* CoNiGeSi (space group No. 11): PBE minimum atomic pair distance r_min 2.292 angstrom